DFT results

r2SCAN+rVV10 predicts that a-HfO2 (6.7 OH/nm²) with 1.7 HCl/nm² adsorbed (1.20 nm² cell) (remark: from a provisional projection; one patch of a glass that a learned potential made) has a pre-modification mean ICOHP of the back bonds to O that survive, at surface Hf that becomes bonded to 1 added Cl of -4.46 eV and a mean ICOHP per intact Hf–O back bond in the modified surface, surface Hf carrying 1 added Cl of -4.30 eV.